First-principles data

formula	system	theory	remark	result
α-cristobalite SiO2(101) with 4.9 single silanols per nm²	etch step (*O)3SiF + H2(g) → (*O)2SiHF + *OH (H2 breaking the Si-O back bond), 1.63 nm² cell	transition-state theory on RPBE//r2SCAN+rVV10	r2SCAN+rVV10 missed its lab check on barriers	log₁₀ of the barrier-crossing rate (s⁻¹ per free site) from the gas phase at 25 °C and 1 Torr -40.6; log₁₀ of the barrier-crossing rate (s⁻¹ per free site) from the gas phase at 250 °C and 1 Torr -21.5; log₁₀ of the barrier-crossing rate (s⁻¹ per free site) from the gas phase at 600 °C and 1 Torr -11.4
otherwise H-covered Si(001)-(2×1) with SB steps (rebonded)	reaction NH3(g) → NH2* + H* (dissociative adsorption) at the two atoms of the upper terrace's last dimer (bare Si and bare Si), 4.73 nm² surface cell	transition-state theory on HSE06-D3(BJ)//r2SCAN+rVV10 with a ωB97M-V cluster correction	r2SCAN+rVV10 missed its lab check on barriers	log10 r (r in s⁻¹ per free site), from the gas phase at 1 Torr and 600 °C 4.8; log10 r (r in s⁻¹ per free site), from the gas phase at 1 Torr and 800 °C 4.4; log10 r (r in s⁻¹ per free site), from the gas phase at 1 Torr and 1000 °C 4.2; log10 of the rate constant in s⁻¹ from the adsorbed state at 400 °C 7.3; log10 of the rate constant in s⁻¹ from the adsorbed state at 600 °C 8.6; log10 of the rate constant in s⁻¹ from the adsorbed state at 800 °C 9.4